Calculated properties

gas-phase negative ion formation via e⁻ + VOCl3 → VOCl2 + Cl⁻ by ωB97M-V//ωB97X-D3(BJ) (remark: not checked against measurements; unsure, as CCSD(T) disagrees) -> thermochemical threshold energy at 0 K -0.56 eV
AlN(10-10) slab with a single H adsorbed on every top-layer N and a single NH2 on every top-layer Al, band of the Al-N stretch of NH bonded to Al and Hf (mixed with the Hf-N stretch of NH bonded to Al and Hf; wag of NH2 bonded to Al and Hf; one mode per cell) at the reacting site after the step N-H* + HfCl4 → N-HfCl3* + HCl, 0.9 nm² cell by HSE06-D3(BJ) (remark: the product may have lower forms) -> harmonic wavenumber 846 cm-1
Rh (elemental rhodium) [Fm-3m, cubic], freestanding 0.96-nm-diameter nanowire oriented along the [110] direction, 14 atoms per repeat by RPBE on rescaled r2SCAN geometries (remark: functionals differ widely on its moments) -> largest atomic magnetic moment 0.44 μB, lowest atomic magnetic moment (negative if opposed to the largest) 0.09 μB, net sum of the atomic magnetic moments (per 14-atom cell) 4.68 μB
single Al vacancy on Al3Li(110) (L1_2 phase, Al/Li termination), top atoms shifted to the lowest form found in the cut's own cell by r2SCAN (remark: not checked against measurements; this form of the face wouldn't be stable in equilibrium) -> effective formation energy (against the bulk, stoichiometric crystal at 300 °C) 0.10 eV
gas-phase reaction BBr3(PMe3) → BBr3 + PMe3 by PBE0-D3(BJ) -> B-P distance to the leaving ligand in the reactant 1.942 Å, total Wiberg-Mayer bond order to the leaving ligand 0.90, relaxed force constant of the bond that breaks 220 N/m, Bader charge on the leaving ligand in the reactant 0.33 e, electronic dissociation energy to unrelaxed fragments 296 kJ/mol
gaseous SiHBr3, name: tribromosilane by ωB97M-V//ωB97X-D3(BJ) -> Br 4p share of the extra electron's orbital in the relaxed anion 43 %, Si 3p share of the extra electron's orbital in the relaxed anion 27 %, Si 3s share of the extra electron's orbital in the relaxed anion 24 %, root-mean-square radius of the extra electron's orbital in the relaxed anion 2.3 Å
Mo (110), bare, MoO2Cl2 adsorbed on a full inhibitor layer of aniline (bound by aniline → C6H6N* + ½ H2; 2.6 per nm²), 1.54 nm² cell, gas at 10 Pa by transition-state theory on r2SCAN+rVV10 (remark: not checked against measurements; the adsorbed precursor is ionized, so this holds only at about one per cell; with estimated vibrations) -> log10 of the equilibrium fractional coverage by the intact molecule, ignoring reactions (400 °C) -4.7
gas-phase reaction Mo(iBu)Cl5 → MoCl5 + iBu by a collision-limit estimate on CCSD(T)//PBE0-D3(BJ) (remark: not checked against measurements) -> log10 of an upper bound on the high-pressure rate constant in s⁻¹ (200 °C) 11.3, log10 of an upper bound on the high-pressure rate constant in s⁻¹ (300 °C) 12.9
scission of CH3N(CH)CH3* into CH3N(CH)CH2* and H* on the (100) face of the δ phase of Ni2Si terminated by Ni (axes b < a < c) by rev-vdW-DF2 -> C-H distance in the transition state (breaking bond) 1.59 Å, magnitude of the transition state's imaginary frequency (rigid slab) 945 cm-1, net Bader charge on the adsorbate in the transition state -0.10 e, zero-point correction to the forward barrier -0.15 eV
Ge (germanium), Rh on a lattice site, charge -1, no free-carrier scattering by PBEsol (partly with r2SCAN force constants) + T-matrix and Boltzmann transport (remark: the same calculation in r2SCAN missed its lab check on dopants that give free carriers; rough, as its electronic state depends on the k-points; the host's gap nearly or wholly closes in this functional; the force constants are rough; sensitive to a small gap between the defect's levels) -> threshold defect concentration (lowering the lattice thermal conductivity at 300 K by 10%) 1.2e+18 cm⁻³, threshold defect concentration (lowering the lattice thermal conductivity at 300 K by 50%) 3.8e+19 cm⁻³
junction with 4 monolayers of bcc Mo(110) between two fcc Ir(111) electrodes, listed from the bottom up, matched at 15:14:15 surface cells, strained by up to 1.4%, each crystal's close-packed rows turned from the last one's by 11° then 11°, the two leads aligned by RPBE (remark: the same calculation in r2SCAN missed its lab check; an idealized interface) -> work of adhesion (between the Mo and the upper Ir) 4.39 J/m²
wet-etch step in which HCl in water breaks the Si-O bond of the SiO2 cluster model SiF3-OSiH3, 3 further explicit waters, etchant at 1 mol/L, its parts already together, associative path by r2SCAN-D4/SMD//B3LYP-D4 (remark: this method missed its lab check) -> Gibbs energy of the third intermediate relative to the separated reactants (adduct, 25 °C) 54.4 kJ/mol, Gibbs energy of the fourth transition state relative to the separated reactants (Si-O breaks and H transfer, 25 °C) 79.3 kJ/mol, Gibbs energy of the product complex relative to the separated reactants (25 °C) 52.1 kJ/mol
glassy InGaZnO4, O atom (neighbours In at 2.08 Å (which has 5 O), In at 2.12 Å (4 O), In at 2.38 Å (4 O); H at 2.25 Å; 2.16 Å from the defect) at an O vacancy holding one H (charge -1; as H on metal; the missing O was bonded to 3 In and 1 Ga; nearest metals In at 1.6 Å, In at 1.8 Å, In at 2.2 Å, Zn at 3.5 Å and Ga at 3.6 Å) by r2SCAN (remark: not checked against measurements; a learned potential made the glass; metals trap two of the electrons, and in HSE06 such forms are almost never as stable as charge +1; without the cell's charged background, about 0.2 eV higher per unit of positive charge; with the core hole its sign may differ) -> initial-state O 1s binding-energy shift (relative to its element's mean in the defect-free film) -0.62 eV, initial-state O 1s binding-energy shift (relative to the same atom without the defect) -0.59 eV
V_O–2H complex near the interface of a-HfO2 on a-InGa3Zn2O8, 0.2 Å into the amorphous HfO2 from interface 1 by r2SCAN (remark: one site in one model; one charge is only metastable; the same calculation in HSE06 missed its lab check) -> transition level above valence band of amorphous InGa3Zn2O8 (+2/0) 2.89 eV
In-doped polar orthorhombic ZrO2 (Pca2₁) with In on 6.25% of cation sites and charge-compensating vacancies on 1.56% of O sites, (001) film at -2% biaxial strain, one quasi-random Zr30In2O63 cell by r2SCAN+rVV10 -> effective coordination number of In 6.1, mean bond length of In 2.163 Å, effective coordination number of Zr 6.7, mean bond length of Zr 2.129 Å, effective coordination number of O 3.4, mean bond length of O 2.129 Å
zirconium at the coincidence-lattice interface of molybdenum (110) with the aluminum-terminated (0001) face of α-phase Al2O3, one solute atom per 0.77 nm², matched at 11:4 surface cells, rotated by 7.1°, Al2O3 strained by 2.4% and -3.9% by r2SCAN (remark: not checked against measurements; an idealized interface, with no sites tried inside the Al2O3; the cell's two interfaces act on each other across the thin layer) -> free-surface segregation energy from a substitutional site in bulk Mo (negative if bound) (solute on the Mo fracture surface) -1.20 eV
Nb3Al (triniobium aluminide) [Pm-3n, cubic], chlorine displaced off-center from the niobium lattice site by r2SCAN (remark: the lattice has imaginary phonons in one or more functionals; may depend on the cell's size) -> relaxation volume (216-site supercell) 2.4 Å³, distance from the defect atom to the nearest Al atom 2.57 Å, displacement of the Cl defect atom from the center of its site 0.78 Å, Bader charge of the Cl defect atom -0.99 e
ScN [Fm-3m], coherent twin boundary through the cations on (111), repeated every 28 Å by TASK on r2SCAN geometries (remark: not checked against measurements) -> calculated band gap narrowing 0.061 eV, valence band edge relative to the perfect crystal's 0.040 eV, conduction band edge relative to the perfect crystal's -0.021 eV
zinc-blende SiGe [F-43m], interstitial H next to interstitial O, an ordered alloy, charge +1, C1 symmetry, local vibrational mode: the highest of 5 found about its light atoms, mainly a stretch of O-H by PBEsol at r2SCAN's lattice (remark: further local modes may be missing) -> harmonic wavenumber (64-site cell, one k-point) 3174 cm-1
aqueous hydrolysis of the silicon–nitrogen bond by H2O in silicon nitride modeled as the Si(NHSiH3)3-NH2 cluster, 3 further explicit waters, in pure water, associative path by PBE0-D3(BJ)/SMD//B3LYP-D4 (remark: this method missed its lab check; the change with temperature is unreliable; ωB97M-V's Si-N barriers are far below those from measured etch rates) -> log10 of the Eyring rate per bond in s⁻¹ (80 °C, in pure water) -0.6, log10 of the Eyring rate per bond in s⁻¹ (160 °C, in pure water) 0.2
Ge-doped t-Hf0.5Zr0.5O2 (P42/nmc) with 6.25% cation substitution and 3.12% of O sites vacant, the vacancies left uncompensated, stress-free, one quasi-random Hf15Zr15Ge2O62 cell by PBEsol (remark: the same calculation in r2SCAN+rVV10 missed its lab check) -> energy relative to the polar Pca21 phase 9.5 meV per formula unit
isolated neutral Ba–Bi atom pair, lowest electronic state found, the interaction energy over the bare nuclei's repulsion by scalar-relativistic r2SCAN (remark: not checked against measurements; lacks spin-orbit coupling, which matters here) -> screening function (2 Å apart) 0.000291, screening function (2.2 Å apart) 0.000120, screening function (2.4 Å apart) 2.09e-05, screening function (2.6 Å apart) -3.25e-05, screening function (2.8 Å apart) -5.66e-05
HfO2 [Pca21], N on O's site next to a vacancy of O, in its lowest form at each charge by r2SCAN (remark: not checked against measurements) -> relaxation volume (charge +1, Fermi level at the valence band top) 1.4 Å³, relaxation volume (charge +1, Fermi level at the conduction band bottom) 3.2 Å³, slope of the formation energy with tensile biaxial strain in the (001) plane (charge +1, Fermi level at the valence band top) 36 meV/%, slope of the formation energy with tensile strain under uniaxial stress along [100] (charge +1, Fermi level at the valence band top) 8 meV/%
gas-phase negative ion formation via e⁻ + ZrOCl → ZrCl + O⁻ by B2GP-PLYP-D3(BJ)//ωB97X-D3(BJ) (remark: not checked against measurements; a ground state's spin is unsure) -> thermochemical threshold energy at 0 K 6.70 eV
Ga-doped antipolar orthorhombic Pbca Hf0.5Zr0.5O2 with 6.25% Ga on the cation sites and 1.56% charge-compensating O vacancies on the O sites, clamped to the polar phase's (111) plane at +3% biaxial strain, in its own lowest orientation, one quasi-random Hf15Zr15Ga2O63 cell by r2SCAN+rVV10 -> mean Bader charge of Ga 1.99 e, mean Bader charge of Hf 2.73 e, mean Bader charge of Zr 2.68 e, mean Bader charge of O -1.35 e
isolated neutral N–Al atom pair, lowest electronic state found, spin-unrestricted by scalar-relativistic r2SCAN -> expectation value of S² (0.7 Å apart) 0.00, expectation value of S² (0.8 Å apart) 0.00, expectation value of S² (0.9 Å apart) 0.00, expectation value of S² (1 Å apart) 0.00, expectation value of S² (1.1 Å apart) 0.45, expectation value of S² (1.2 Å apart) 0.64
clean monoclinic ZrO2(-111) slab, surface Zr atom (bonded to 6 O, and to N of the adsorbate; 0.8 Å below the adsorbate-free surface's top heavy atom) beside intact adsorbed SiMe3(NMe2), coverage 0.75 per nm² by r2SCAN+rVV10 -> shortest bond length Zr-O 2.00 Å, longest bond length Zr-O 2.32 Å, bond length Zr-N (to the adsorbate) 2.56 Å
Hf2NiP [P2_1/m, monoclinic], axes b < a < c by r2SCAN + Boltzmann transport with electron-phonon scattering (remark: this method missed its lab check) -> phonon-limited resistivity at 295 K (from the conductivity's mean over directions) 37.7 μΩ cm, electron mean free path at 295 K, as ρλ over the phonon-limited resistivity 4.67 nm
O vacancy occupied by a single H atom in amorphous In-Ga-Zn-O (In:Ga:Zn = 3:2:1), charge +1, with H bonded to In at 1.80 Å, In at 2.36 Å, and 2.55 Å from the nearest O by r2SCAN (remark: a learned potential made the glass; this method's wavenumbers just missed their lab check) -> highest harmonic wavenumber of H 1513 cm-1, Bader charge of H -0.46 e
amorphous In-Ga-Zn oxide (In:Ga:Zn = 3:1:2), O atom (neighbours Ga at 1.85 Å (which has 4 O), Zn at 1.90 Å (4 O), Zn at 2.00 Å (4 O); 2.37 Å from the defect) at interstitial H (charge 0; as H on metal; nearest metals Zn at 1.9 Å, In at 2.0 Å, Ga at 2.6 Å, In at 2.9 Å and Zn at 3.0 Å) by LAK on r2SCAN geometries (remark: a learned potential made the glass; the structure isn't a minimum in HSE06; this form is never the stable one in HSE06) -> net s spin on the atom (in its PAW sphere) 0.003 electrons, net p spin on the atom (in its PAW sphere) 0.106 electrons
GaN(0001), with OH on three in four of the top Ga atoms and H2O on the rest, after adsorbing 7.6 HCl per nm², 1.05 nm² cell by r2SCAN+rVV10 (remark: a rebuilt layer, which a real surface needn't reach; from a provisional projection; the polar slab has an unscreened field; the starting surface has a lower form) -> mean H-N ICOHP (added H bonded to 1 N) -9.43 eV, mean H-N bond order ICOBI (added H bonded to 1 N) 0.86
amorphous Al2O3 on amorphous In3GaZn2O8, O atom (bonded to 1 Ga at 1.86 Å, 1 Zn at 1.98 Å and 1 In at 2.12 Å; 1.1 Å into the amorphous In3GaZn2O8 from the interface) in a stack by HSE06 (remark: one small model of the interface) -> intrinsic-atomic-orbital (IAO) charge of O (ground state) -0.94 e